| Compound | Symmetry | Case | lab value | Functional | Remark | Result |
|---|---|---|---|---|---|---|
| trigonal C3 Nb2 Ta1 W3 | P3m1 | - | - | PBEsol | - | elastic constant C33 523.9 GPa; elastic constant C44 147.8 GPa; Poisson's ratio (Hill average) 0.260; longitudinal speed of sound in a polycrystal 6.114 km/s; transverse speed of sound in a polycrystal 3.484 km/s; elastic Debye temperature 490.4 K |
| orthorhombic Ag1 Ca1 Pd1 | Imma | - | - | optB88-vdW | - | density of states within about 0.2 eV of the Fermi level 0.344 states/eV per atom |
| orthorhombic Cu2 O6 Si1 Sn1 | Pmm2 | cell parameters taken from Cu2SnGeO6 | - | r2SCAN+D3(BJ) | - | largest spin moment on one atom 0.703 μB |
| cubic P1 Zr1 | Fm-3m | - | - | r2SCAN | doubtful: two programs disagree under PBEsol | phonon-limited resistivity at 300 K 27.7 μΩ cm |
| tetragonal Ni1 Sn2 | I4/mcm | - | - | r2SCAN+rVV10 | - | density of states within about 0.4 eV of the Fermi level 0.423 states/eV per atom |
| tetragonal Mg2 Se1 Te1 | P4/mmm | - | - | MACE-MPA-0 (machine-learned potential) | - | volume 23.8 Å³ per atom |
| trigonal Ge2 Mg1 Si1 Y1 | P3m1 | - | - | MACE-MPA-0 (machine-learned potential) | - | shear modulus (Hill average) 11.93 GPa; Young's modulus (Hill average) 33.25 GPa; elastic constant C11 75.02 GPa; elastic constant C12 47.36 GPa; elastic constant C13 45.37 GPa; elastic constant C33 53.89 GPa |
| GeS2 | P42/nmc | - | GeS2 (phase not stated): formation enthalpy = -125.4 kJ/mol, or -0.4332 eV/atom (298 K) | optB88-vdW | doubtful: it includes the strain energy of another functional's geometry | formation energy -0.41 eV per atom |
| CdHg3ZnTe5 | R3m | - | - | optB88-vdW | - | volume 35.2 Å³ per atom |
| tetragonal Mn2 Pt1 W1 | P4/mmm | - | - | TM | - | computed band gap 0.00 eV |
| orthorhombic Al2 As1 B3 N4 | Imm2 | - | - | PBEsol | - | volume 9.1 Å³ per atom |
| hexagonal Mo1 S2 Se2 V1 | P-6m2 | - | - | LDA | - | magnetic moment 0.04 μB per atom |